| compound | symmetry | case | theory | remark | formation enthalpy [eV] |
|---|---|---|---|---|---|
| Ba8Pt5 | Amm2 | neutral Ba vacancy (4-fold site), 26-atom cell, Pt-rich | HSE06 | doubtful: it includes the strain energy of another functional's geometry | 0.2 |
| Ta$_{3}$W$_{2}$Mo intermetallic | Pm | V$_\text{W}^{0}$ defect (8-fold site), relative to the pure elements, supercell of 36 atoms | optB88-vdW | doubtful: it includes the strain energy of another functional's geometry | 3.9 |
| NbWO4 | I41md | neutral Nb vacancy, 36-atom cell, from the pure elements | r2SCAN | - | 3.6 |
| In$_{4}$Al$_{4}$PAs$_{7}$ | R3m | V$_\text{In}^{0}$ defect (site 1 of 4), relative to the pure elements, supercell of 48 atoms | SevenNet-l3i5 (machine-learned potential) | - | 1.8 |
| LiZrNiIn intermetallic | F$\bar{4}$3m | Ni$_\text{In}^{0}$ defect, relative to the pure elements, supercell of 32 atoms | MACE-MPA-0 (machine-learned potential) | - | 1.9 |
| In$_{2}$Al$_{2}$NP$_{3}$ | Pmm2 | V$_\text{Al}^{0}$ defect, relative to the pure elements, supercell of 32 atoms | PBEsol | doubtful | 5.1 |
| TiRuZn intermetallic | I4mm | Zn$_\text{Ru}^{0}$ defect, relative to the pure elements, supercell of 27 atoms | r2SCAN+SOC | doubtful: it includes the strain energy of another functional's geometry | 1.7 |
| beryllium monoxide | P6$_{3}$/m | Be$_\text{i}^{0}$ defect, supercell of 36 atoms, under beryllium-rich conditions | r2SCAN | - | 2.7 |
| Zn$_{4}$SeTe$_{3}$ | P$\bar{4}$3m | Zn$_\text{i}^{0}$ defect, relative to the pure elements, supercell of 32 atoms | r2SCAN+D3(BJ)-ATM+SOC | doubtful: it includes the strain energy of another functional's geometry | 2.5 |
| yttrium iridium palladium carbide (Y$_{2}$IrPdC) | P4/mmm | V$_\text{Pd}^{0}$ defect, relative to the pure elements, supercell of 40 atoms | r2SCAN+SOC | - | 1.5 |
| Fe$_{8}$Pt intermetallic | I4/mmm | Pt$_\text{Fe}^{0}$ defect (next to 12 Fe and 2 Pt), supercell of 27 atoms, under iron-rich conditions | HSE06 | doubtful: it includes the strain energy of another functional's geometry | 0.8 |
| Pd6InSb | P4/mmm | neutral In-on-Sb antisite, 32-atom cell, from the pure elements | SCAN+rVV10 | doubtful: it includes the strain energy of another functional's geometry | 0.0 |
| HfCu8In3 | P3m1 | neutral Cu vacancy (site 1 of 4), 36-atom cell, from the pure elements | MACE-MPA-0 (machine-learned potential) | - | 1.0 |
| indium aluminum nitride (InAl$_{7}$N$_{8}$) | Cm | N$_\text{i}^{0}$ defect, relative to the pure elements, supercell of 32 atoms | PET-OMat-S (machine-learned potential) | - | 3.8 |
| FrNaH2 | P4/nmm | neutral H interstitial, 32-atom cell, from the pure elements | BEEF-vdW | doubtful: it includes the strain energy of another functional's geometry | 2.3 |
| MoFeGa | P-62m | neutral Fe vacancy (next to 2 Fe, 6 Ga and 3 Mo), 27-atom cell, from the pure elements | r2SCAN | doubtful | -0.9 |
| strontium palladium sulfide (SrPd$_{2}$S$_{4}$) | P2$_{1}$/m | V$_\text{Sr}^{0}$ defect, relative to the pure elements, supercell of 28 atoms | MS2 | doubtful: it includes the strain energy of another functional's geometry | 6.2 |
| Sc$_{6}$As$_{2}$Te$_{3}$Se | C2/m | V$_\text{Sc}^{0}$ defect (next to 1 As, 2 Se and 3 Te), relative to the pure elements, supercell of 36 atoms | PBEsol | - | 1.4 |
| magnesium rhodium bismuth oxide (MgRh$_{2}$BiO$_{6}$) | R3 | V$_\text{Rh}^{0}$ defect (site 1 of 2), relative to the pure elements, supercell of 40 atoms | SevenNet-0 (machine-learned potential) | - | 1.9 |
| PtPd$_{3}$In$_{4}$ intermetallic | R$\bar{3}$m | H$_\text{i}^{0}$ defect, relative to the pure elements, supercell of 32 atoms | PBEsol | - | 0.6 |
| ScCo4Al8 | I4/mmm | neutral Sc-on-Co antisite, 26-atom cell, from the pure elements | HSE06 | doubtful: it includes the strain energy of another functional's geometry | 1.5 |
| Hf$_{2}$Ti$_{2}$GeSi$_{7}$ | C2 | V$_\text{Si}^{0}$ defect (next to 3 Hf, 5 Si and 2 Ti), relative to the pure elements, supercell of 24 atoms | HSE06 | doubtful: it includes the strain energy of another functional's geometry | 2.6 |
| La$_{5}$Ir$_{2}$Sn intermetallic | Fmmm | V$_\text{La}^{0}$ defect (3-fold site), relative to the pure elements, supercell of 32 atoms | PET-OMAD-S (machine-learned potential) | - | 1.7 |
| tantalum niobium molybdenum phosphide (TaNbMo$_{5}$P$_{7}$) | P3m1 | H$_\text{i}^{0}$ defect, relative to the pure elements, supercell of 42 atoms | PET-MAD-S 1.6 (machine-learned potential) | - | 0.2 |